Compound & Symmetry & Case & Method & Remark & C$_Q$(¹⁷O) [MHz] & Atomic spin population (Voronoi partitioning) [electrons] \\
\hline
monoclinic HfO2 & P21/c & Sn on Hf's site, charge -1, spin 1/2, about C1 symmetry, nucleus: O with 3 Hf at 2.11 to 2.18 Å, 2.51 Å from the atom with the most spin & r2SCAN on HSE06 geometries & this charge is never the stable one & 1.05 & 0.050 \\